First-principles data

amorphous Ga-Zn oxide (Ga:Zn = 2:1), metal with a share of the trapped electrons at interstitial H (charge -1; with two electrons trapped on metals) by HSE06 ΔSCF on r2SCAN geometries (remark: not checked against measurements; a learned potential made the glass; without the cell's charged background, about 0.2 eV higher per unit of positive charge; some sites may ionize in a larger cell; some sites aren't minima in HSE06; most sites include a lasting rearrangement of the glass) → Zn 2p core-level shift (CLS) averaged over 21 Zn sites and referenced to the mean Zn binding energy in the defect-free film -0.35 eV, Zn 2p XPS binding-energy shift from the element's average in the defect-free film (lowest of 21 sites occupied by Zn) -1.10 eV, Zn 2p core-level shift (CLS) from the mean Zn 2p BE of the defect-free film, maximum across the 21 sites that are Zn 0.31 eV, Zn 2p ⟨ΔEb⟩ over the 3 sites with bonds to 2 O (zero at the mean Zn binding energy of the film without defects) -0.23 eV, Zn 2p ⟨ΔEb⟩ over the 18 sites with bonds to 3 O (zero at the mean Zn binding energy of the film without defects) -0.37 eV
cubic ZnS, Pb_Zn, charge +2, atom: Zn with 4 S at 2.30 to 2.42 Å, 3.9 Å from the defect by PBEsol ΔSCF on r2SCAN geometries (remark: such values missed their lab check, which had only other elements) → Zn 2p core-level shift relative to the perfect crystal 0.77 eV
amorphous InGaZnO4 of low density (4.75 g/cm³), Zn atom (neighbours O at 1.90, 1.93 and 1.97 Å; H at 1.82 Å; nearest metal Zn at 2.80 Å; 1.82 Å from the defect) at an O vacancy holding two H (charge 0; as two H on metals; the missing O was bonded to 1 In and 3 Zn; nearest metals Zn at 1.8 Å, In at 1.9 Å, Zn at 2.0 Å, Zn at 3.2 Å and Zn at 3.2 Å) by HSE06 ΔSCF on r2SCAN geometries (remark: not checked against measurements; a learned potential made the glass; includes a lasting rearrangement of the glass) → ΔBE(Zn 2p) relative to the Zn mean in the defect-free film 0.15 eV
amorphous indium zinc oxide with an atomic In:Zn ratio of 1:5, Zn atom (neighbours O at 1.87, 1.94, 1.95 and 2.41 Å; nearest metal Zn at 2.58 Å; 2.34 Å from the defect) at an O vacancy (charge +2; the missing O was bonded to 1 In and 3 Zn; nearest metals Zn at 2.2 Å, In at 2.3 Å, Zn at 2.3 Å, Zn at 2.5 Å and Zn at 3.3 Å) by r2SCAN ΔSCF (remark: not checked against measurements; a learned potential made the glass; without the cell's charged background, about 0.2 eV higher per unit of positive charge) → ΔBE(Zn 2p) relative to the Zn mean in the defect-free film 0.52 eV
In-Ga-Zn oxide (amorphous, 10:1:1 metal atomic ratio), Zn atom (neighbours O at 1.96, 2.04, 2.08, 2.22 and 2.26 Å; nearest metal In at 2.99 Å; 1.74 Å from the defect) at an O vacancy (charge +2; the missing O was bonded to 2 In and 1 Zn; nearest metals Zn at 1.7 Å, In at 2.5 Å, In at 2.6 Å, In at 3.4 Å and In at 3.5 Å) by r2SCAN ΔSCF (remark: not checked against measurements; a learned potential made the glass; without the cell's charged background, about 0.2 eV higher per unit of positive charge) → ΔBE(Zn 2p) relative to the Zn mean in the defect-free film 0.63 eV
amorphous gallium zinc oxide with an atomic Ga:Zn ratio of 1:2, nearest metal to an H on metal at interstitial H (charge -1) by HSE06 ΔSCF on r2SCAN geometries (remark: not checked against measurements; a learned potential made the glass; without the cell's charged background, about 0.2 eV higher per unit of positive charge; some sites include a lasting rearrangement of the glass; most sites probably have a lower form) → mean Zn 2p binding-energy shift of the 19 sites coordinated by 3 O and 1 H, referenced to the mean for Zn in the defect-free film -0.01 eV, mean Zn 2p binding-energy shift of the 3 sites coordinated by 4 O and 1 H, referenced to the mean for Zn in the defect-free film -0.23 eV
amorphous gallium zinc oxide with an atomic Ga:Zn ratio of 1:1, Zn atom (neighbours O at 1.93, 1.99, 2.01 and 2.05 Å; nearest metal Zn at 3.16 Å; 2.34 Å from the defect) at interstitial H (charge +1; as a hydroxyl; nearest metals Zn at 2.3 Å, Ga at 2.6 Å, Ga at 2.6 Å, Zn at 2.6 Å and Zn at 2.7 Å) by HSE06 ΔSCF on r2SCAN geometries (remark: not checked against measurements; a learned potential made the glass; without the cell's charged background, about 0.2 eV higher per unit of positive charge) → ΔBE(Zn 2p) relative to the Zn mean in the defect-free film 0.73 eV
amorphous gallium zinc oxide with an atomic Ga:Zn ratio of 1:5, Zn atom (neighbours O at 1.96, 1.97 and 2.15 Å; H at 1.65 Å; nearest metal Zn at 2.80 Å; 1.65 Å from the defect) at an O vacancy holding one H (charge -1; as H on metal; the missing O was bonded to 4 Zn; nearest metals Zn at 1.6 Å, Zn at 1.8 Å, Zn at 2.1 Å, Zn at 2.3 Å and Zn at 3.1 Å) by r2SCAN ΔSCF (remark: not checked against measurements; a learned potential made the glass; it may ionize in a larger cell; metals trap two of the electrons, and in HSE06 such forms are almost never as stable as charge +1; without the cell's charged background, about 0.2 eV higher per unit of positive charge) → ΔBE(Zn 2p) relative to the Zn mean in the defect-free film 0.30 eV
In-Ga-Zn oxide (amorphous, 5:1:6 metal atomic ratio), metal with a share of the trapped electrons at interstitial H (charge -1; with two electrons trapped on metals) by HSE06 ΔSCF on r2SCAN geometries (remark: not checked against measurements; a learned potential made the glass; without the cell's charged background, about 0.2 eV higher per unit of positive charge; most sites may ionize in a larger cell; some sites aren't minima in HSE06; most sites include a lasting rearrangement of the glass; most sites are probably less stable than at charge +1) → Zn 2p core-level shift (CLS) averaged over 12 Zn sites and referenced to the mean Zn binding energy in the defect-free film -0.18 eV, Zn 2p XPS binding-energy shift from the element's average in the defect-free film (lowest of 12 sites occupied by Zn) -0.59 eV, Zn 2p core-level shift (CLS) from the mean Zn 2p BE of the defect-free film, maximum across the 12 sites that are Zn 0.33 eV
In-Ga-Zn oxide (amorphous, 1:1:2 metal atomic ratio), Zn atom (neighbours O at 1.90, 2.01 and 2.07 Å; H at 1.68 Å; nearest metal Zn at 2.63 Å; 1.68 Å from the defect) at interstitial H (charge -1; as H on metal; nearest metals Zn at 1.7 Å, Zn at 1.8 Å, Zn at 2.8 Å, Zn at 3.0 Å and In at 3.0 Å) by HSE06 ΔSCF on r2SCAN geometries (remark: not checked against measurements; a learned potential made the glass; usually not the lowest form at this charge; without the cell's charged background, about 0.2 eV higher per unit of positive charge) → ΔBE(Zn 2p) relative to the Zn mean in the defect-free film -0.55 eV
amorphous In-Ga-Zn oxide (In:Ga:Zn = 1:2:1), Zn atom (neighbours O at 1.85, 1.90 and 2.00 Å; nearest metal Zn at 2.82 Å; 2.08 Å from the defect) at an O vacancy (charge +2; the missing O was bonded to 2 Ga and 1 Zn; nearest metals Zn at 2.1 Å, Ga at 2.3 Å, Ga at 2.9 Å, Ga at 3.0 Å and Zn at 3.7 Å) by LAK ΔSCF on r2SCAN geometries (remark: not checked against measurements; a learned potential made the glass; without the cell's charged background, about 0.2 eV higher per unit of positive charge) → ΔBE(Zn 2p) relative to the Zn mean in the defect-free film 0.79 eV
In-Ga-Zn oxide (amorphous, 1:1:4 metal atomic ratio), Zn atom (neighbours O at 1.90, 1.95, 2.04 and 2.09 Å; nearest metal Zn at 2.98 Å), pristine, quenched model 6 by LAK ΔSCF on r2SCAN geometries (remark: not checked against measurements; a learned potential made the glass) → ΔBE(Zn 2p) relative to the Zn mean in the defect-free film 0.11 eV